Computed values

Within PW6B95-D3(BJ)//ωB97X-D3(BJ), the reactant complex of the gas-phase abstraction Sc(N(CH3)2)3 + H → Sc(CH3NCH2)(N(CH3)2)2 + H2 (doublet) (remark: not checked against measurements) is found to have a relative enthalpy at 298 K (vs. separated reactants) of -98.5 kJ/mol.

Within r2SCAN molecular dynamics, the recoil ejection of ZrF from the surface of monoclinic-phase ZrO₂ (1̄11), bare prior to replacing O with 2 F (10.5 per square nanometre) (kick along the outward surface normal applied to ZrF as a unit, bridging ligands included, 3 Zr-O, 4 Zr-F and 1 F-Zr surface bonds, Zr 4.33 Å beneath the topmost atom, 1.33 nm² supercell, T = 0 K) (remark: not checked against measurements; may be off, as the trajectory didn't conserve energy well; it passes close to another atom; the threshold for a recoil of one of its atoms alone could be quite different) is found to have a minimum recoil energy for the Zr to leave as ZrF₂O of 19.3 eV.

The point defect Mo_Al in AlN (charge -1, spin 2, about C1 symmetry, nucleus: Al with 4 N at 1.86 to 1.91 Å, 3.17 Å from the atom with the most spin) was studied in DD-PBE0 on HSE06 geometries (remark: the sign means little, as η is near 1), where its ²⁷Al quadrupolar coupling constant equals -3.55 MHz.

The C_B–O_N pair in zinc-blende BN (lowest-energy configuration for each charge state) was studied in DFT (r2SCAN) (remark: not checked against measurements), where its donor level (+/0) above Ev equals 3.67 eV, its pressure coefficient of the energy separation from the VBM up to the (+1/0) level equals 2 meV/GPa and its d(EC − ET)/dp, +1/0 level equals 1 meV/GPa.

Within DFT (r2SCAN), an O atom (bonded to 2 In and 2 Ga; 2.83 Å from the defect) at interstitial H (charge -1; as H on metal; nearest metals Ga at 1.7 Å, In at 2.3 Å, Ga at 2.9 Å, Ga at 3.2 Å and In at 3.3 Å) in a-InGaO (In:Ga = 3:1) (remark: such values missed their lab check; a learned potential made the glass; usually not the lowest form at this charge) is found to have a C_Q(¹⁷O) of 4.06 MHz and an EFG asymmetry parameter η of 0.18.

Within optB88-vdW//rev-vdW-DF2, SiF₃ adsorbed on Si-terminated PtSi(011) (axes b < a < c) carrying 10.1 preadsorbed Si per nm² (1.58 nm² of surface per periodic cell) (remark: the same calculation in rev-vdW-DF2 missed its lab check on clean surfaces) is found to have a formation energy relative to HF(g), SiH₄(g) and H₂(g) of -4.64 eV and a change in adsorption energy relative to the clean surface (positive = weaker binding) of 0.22 eV.

Sc(N(CH3)2)3 adsorbed on Al/Sc-terminated Al3Sc(111) precovered with 3.4 N(CH3)2 per nm² (2.03 nm² of surface per periodic cell) was studied in rev-vdW-DF2 (remark: the layer rearranges into a higher form than its reference, and a lower one may exist; an adsorbed state may be short-lived), where its sum of net atomic Bader charges over the adsorbate equals -0.40 e, its adsorption-induced work function shift Δφ equals 0.06 eV and its highest-frequency harmonic mode of the adsorbate equals 3038 cm⁻¹.

Within hybrid DFT (HSE06), substitutional In on an Al site near the amorphous Al₂O₃/amorphous In₃GaZn₂O₈ interface (site in the amorphous Al₂O₃ film, 1.1 Å off interface 2, CN = 4 (O)) (remark: one site in one model) is found to have an integrated spin density in charge state 0 of 0.00 μB, a shortest bond length of the In atom, to O, charge state 0 of 2.054 Å and a Q(In) from IAO analysis, charge state 0 of 1.26 e.

An O atom (bonded to 4 In; 3.96 Å from the defect) at interstitial H (charge -1; as a hydroxyl; nearest metals In at 2.6 Å, In at 2.7 Å, In at 2.8 Å, In at 2.8 Å and In at 2.9 Å) in In₂O₃ in the amorphous state was studied in LAK on r2SCAN geometries (remark: such values missed their lab check; a learned potential made the glass; metals trap two of the electrons, and in HSE06 such forms are almost never as stable as charge +1; includes a lasting rearrangement of the glass; the sign means little, as η is near 1), where its C_Q(¹⁷O) equals 1.47 MHz.

Within hybrid DFT (HSE06), the C_O–Y_Zr pair in HfO₄Zr (Pc) (polar orthorhombic phase, Hf and Zr in alternate (001) planes, charge 0, spin 1/2, on the O site with 2 Hf and 1 Zr at a mean 2.11 Å, about C1 symmetry, nucleus: O with 1 C at 1.42 Å, 2 Hf at 2.10 to 2.88 Å and 1 Zr at 2.19 Å, 1.42 Å from the atom with the most spin) (remark: this charge is never the stable one) is found to have a site-projected net spin of p character (PAW sphere) of 0.100 electrons.

A Zn atom (bonded to 4 O; to 5 O without the defect; 2.35 Å from the defect) at an O vacancy (charge 0; the missing O was bonded to 2 In and 2 Zn; nearest metals In at 1.6 Å, In at 1.9 Å, Zn at 2.3 Å, Zn at 2.7 Å and Zn at 2.9 Å) in amorphous oxide with a metal composition of In:Ga:Zn = 5:1:6 was studied in DFT (r2SCAN) (remark: not checked against measurements; a learned potential made the glass; with the core hole its sign may differ), where its initial-state contribution to the Zn 1s binding energy shift from the average over Zn atoms in the defect-free film equals 0.09 eV and its defect-induced initial-state shift in the Zn 1s binding energy of the same atom equals 0.47 eV.

An N atom (in C12H29HfN3; bonded to 2 C and Hf; N-C 1.38 to 1.46 Å, N-Hf 2.10 Å) of the adsorbed product of the step O-Hf(NEt2)3* + H → O-Hf(NEt2)2(NEtCHMe)* + H2 (earlier: Hf(NEt2)4 binds at O-H and loses NEt2 as HNEt2) on (101) face of alpha-cristobalite SiO₂ carrying 4.9 hydroxyls per square nanometre as single silanols (coverage 0.61 × 10¹⁴ cm⁻²) was studied in r2SCAN ΔSCF on r2SCAN+rVV10 geometries (remark: not checked against measurements; the product may have lower forms), where its core-level shift of N 1s, referenced to N bonded to 2 C and Hf in isolated gas-phase Hf(NEt2)4 equals 0.73 eV.

An O atom (bonded to 2 Ga and 1 Zn; 3.35 Å from the defect) at interstitial H (charge -1; as a hydroxyl; nearest metals Ga at 2.5 Å, Zn at 2.5 Å, Ga at 2.5 Å, Ga at 2.7 Å and Ga at 2.8 Å) in a-GaZnO (Ga:Zn = 2:1) was studied in HSE06 on r2SCAN geometries (remark: such values missed their lab check; a learned potential made the glass; metals trap two of the electrons), where its C_Q(¹⁷O) equals 5.48 MHz.

The recoil ejection of SiCl from the surface of Si₀.₅Ge₀.₅(100)-(2×1) with one H on each dimer atom, then H replaced by Cl at 3.3 per nm² (one run with SiCl recoiling as a unit at an initial 8.046 eV along the outward normal, bound to the surface by 3 Si–Ge bonds, its Si starting 1.93 Å below the uppermost atom, 1.22 nm² supercell at 0 K) was studied in r2SCAN molecular dynamics, where its vertical displacement of SiCl at 126.7 fs equals 3.52 Å, its vertical displacement of SiCl at 161.9 fs equals 4.01 Å and its vertical displacement of SiCl at 205.9 fs equals 4.52 Å.

the V_Ga-H complex near the interface of Al₂O₃ on GaN(0001) (0.8 Å into the GaN from its (0001) gallium-face interface with Al₂O₃ (interface 1)) was studied in hybrid DFT (HSE06) (remark: one site in one model), where its integrated spin density in charge state -2 equals 0.00 μB, its shortest bond length of the H atom, to N, charge state -2 equals 1.028 Å and its Q(H) from IAO analysis, charge state -2 equals 0.33 e.

Within HSE06 at r2SCAN's lattice, N on O's site next to N on O's site in MgO (Fm-3m) (charge +2, D2h symmetry) is found to have a nitrogen–nitrogen bond distance in the defect centre of 1.293 Å.

Within DFT (r2SCAN), TiO2 (P42/mnm) (rutile-type structure, in shear on (010) along [001], other stresses relaxed) is found to have a shear force per unit deformed area at 1.4% shear strain of 1.79 GPa.

Within r2SCAN+rVV10//rev-vdW-DF2, COOH adsorbed on Ru(0001) precovered with 11.8 F per nm² (1.02 nm² cell) (remark: the same calculation in rev-vdW-DF2 missed its lab check on clean surfaces) is found to have a formation energy relative to H₂O(g), CH₄(g) and H₂(g) of 1.92 eV and a change in adsorption energy relative to the clean surface (positive = weaker binding) of 0.82 eV.

Within HISS, (V_N + H) near the interface of polar-oriented GaN with overlying SiO₂ (1.3 Å into the GaN from its (0001) gallium-face interface with SiO₂ (interface 1)) (remark: one site in one model; a metastable level in HSE06; the passivant doesn't stay bonded at the defect; includes a wider rearrangement of the stack; the same calculation in HSE06 missed its lab check) is found to have a (-1/-2) charge transition level above the VBM of GaN of 3.67 eV.

gaseous Rh(CO)2(NO) (name: dicarbonyl(nitrosyl)rhodium) was studied in binary-encounter-Bethe (BEB) theory on G0W0 levels//ωB97X-D3(BJ) (remark: not checked against measurements), where its Maxwell-averaged electron ionisation rate coefficient ⟨σv⟩ at Te = 2 eV equals 6.3e-16 m³/s, its Maxwell-averaged electron ionisation rate coefficient ⟨σv⟩ at Te = 3 eV equals 4e-15 m³/s, its Maxwell-averaged electron ionisation rate coefficient ⟨σv⟩ at Te = 5 eV equals 2.2e-14 m³/s and its Maxwell-averaged electron ionisation rate coefficient ⟨σv⟩ at Te = 10 eV equals 1.1e-13 m³/s.

the reaction of [Ga(C₆H₅N₃)(H₂O)₅]³⁺ with C₆H₅N₃ in water to yield [Ga(C₆H₅N₃)₂(H₂O)₄]³⁺ and H₂O (ligand, in any protonation state: benzotriazole) was studied in ωB97M-V/SMD//B3LYP-D4 with 12 explicit outer waters (remark: this method missed its lab check; the method's mean absolute error on like measurements is 2.5 log units), where its base-10 logarithm of the binding constant K at 25 °C equals 1.6 and its standard reaction free energy ΔG° at 25 °C equals -8.9 kJ/mol.

A surface Hf atom (bonded to 3 O and 3 F, and to S of the adsorbate; 2.7 Å below the adsorbate-free surface's top heavy atom) beside intact adsorbed H2S on am-HfO₂ with a surface F concentration of 6.7 at./nm² (coverage 0.84 × 10¹⁴ cm⁻²) was studied in r2SCAN on r2SCAN+rVV10 geometries (remark: one small patch, and a learned potential made the glass; the surface is metastable, as it has a lower form), where its Q_Bader of Hf (ground state) equals 2.65 e and its q_Bader(Hf) with the core hole (hole charge included) equals 2.79 e.

Titanium diffusing interstitially in N₆Ta₅ (P6₃/mcm) was studied in RPBE on r2SCAN geometries (remark: not checked against measurements; a lower path may be missing; may be a little too low, as the path may rely on the cell's periodic images), where its migration barrier within the (001) plane equals 3.98 eV, its upper bound on the migration barrier for three-dimensional diffusion equals 6.93 eV and its dissolution energy of Ti at the rate-limiting saddle point (reference: bulk titanium) equals 4.02 eV.

Sc migration by the vacancy mechanism in TaSi2 (P6222) (on Ta's site, paired with a vacancy of Ta) was studied in DFT (r2SCAN), where its Bader atomic charge of scandium in the transition-state configuration equals 1.37 e, its magnetic moment of Sc at the transition state equals 0 μB, its defect relaxation volume in the saddle-point configuration equals 8.4 Å3, its shortest Sc-Si interatomic distance at the saddle point equals 2.60 Å and its shortest Sc-Ta interatomic distance at the saddle point equals 3.22 Å.

Within DFT (r2SCAN), wurtzite Zn₀.₆₇Mg₀.₃₃O:Sc with 8.33% cation-site substitution and 4.17% of cation sites vacant for charge compensation (zero pressure, single Zn₂₆Mg₁₆Sc₄O₄₈ SQS realization, lowest switching path found with all atoms free to move independently, 48 f.u.) (remark: not checked against measurements; its saddle is one of uniform reversal) is found to have a polarisation switching barrier of 16.1 meV per formula unit.

An O atom (bonded to 2 In and 1 Ga; 2.78 Å from the defect) at an O vacancy holding two H (charge +2; as one H on metal and a hydroxyl; the missing O was bonded to 2 In and 1 Ga; nearest metals Ga at 1.8 Å, In at 2.3 Å, In at 2.9 Å, In at 3.7 Å and Ga at 3.7 Å) in a-InGaO (In:Ga = 1:1) was studied in LAK on r2SCAN geometries (remark: such values missed their lab check; a learned potential made the glass), where its C_Q(¹⁷O) equals 5.60 MHz.

Within transition-state theory on r2SCAN+rVV10, a single Os adatom on Au(100) (remark: this method missed its lab check on barriers; the adatom is metastable, as it's lower once it enters or rearranges the surface; the prefactor is assumed, and may be tenfold off) is found to have a site-exchange rate per path with a top-layer atom, 25 °C of 2e+10 s⁻¹ and a site-exchange rate per path with a top-layer atom, 100 °C of 5.8e+10 s⁻¹.

An O atom (bonded to 2 In and 1 Ga; 2.68 Å from the defect) at interstitial H (charge -1; as a hydroxyl; nearest metals In at 2.4 Å, Ga at 2.5 Å, In at 2.5 Å, In at 2.6 Å and Zn at 2.7 Å) in amorphous oxide with a metal composition of In:Ga:Zn = 4:1:1 was studied in HSE06 on r2SCAN geometries (remark: such values missed their lab check; a learned potential made the glass; it may ionize in a larger cell; metals trap two of the electrons, and in HSE06 such forms are almost never as stable as charge +1; includes a lasting rearrangement of the glass), where its C_Q(¹⁷O) equals 4.40 MHz.

Zr on W's site in amorphous Ta40W35Si25 (mean over sites) was studied in PBEsol on r2SCAN geometries (remark: not checked against measurements; a learned potential made the glass; only 1 site gave a value; sites were chosen for an easy hop of the host's atom), where its vacancy binding energy, Eb, with a neighbouring W vacancy (positive if attractive) equals -0.27 eV, its migration barrier into a neighboring W vacancy equals 1.69 eV and its ΔQ relative to W self-diffusion (ΔEm − Eb, vacancy mechanism, Eb > 0 for attraction) equals -0.77 eV.

Within rev-vdW-DF2, the band of the bend of SiH bonded to three Mo (the higher in wavenumber of 2 such; one mode per cell) at the reacting site before the step SiH3* → SiH2* + H* (earlier: SiH4 dissociates at its bond to H) on clean Mo(110) (cell covering 1.1 square nanometres) (remark: such values missed their lab check in r2SCAN+rVV10) is found to have a harmonic frequency of 618 cm⁻¹.

a regular Al-O bond near the interface of amorphous Al2O3 on SnO(001) (0.4 Å into the amorphous Al2O3 from interface 1, total charge 0, reaction: Al-O + H2O → Al-OH + H-O) was studied in HISS (remark: one path at one site in one model; may include a change elsewhere in the stack; not checked against measurements), where its energy of the initial state with respect to the neutral site plus free H₂O equals 1.11 eV, its ΔETS vs. neutral site + H₂O(g) equals 1.43 eV and its energy of the final state with respect to the neutral site plus free H₂O equals 0.06 eV.

Within RPBE//rev-vdW-DF2, hydrogen adatom on CO-precovered iridium (211) (9.1 × 10¹⁴ CO per cm²) (1.09 nm² of surface per periodic cell) (remark: the same calculation in rev-vdW-DF2 missed its lab check on clean surfaces) is found to have a H₂(g)-referenced formation energy of -0.27 eV and a change in adsorption energy relative to the clean surface (positive = weaker binding) of 0.38 eV.